First-principles data

CuIF6 [No. 156] / PET-MAD-S 1.6 (machine-learned potential) / formation energy from the elements -1.46 eV per atom
CuFe2Zr3 [No. 123] / r²SCAN / formation energy from the elements -0.04 eV per atom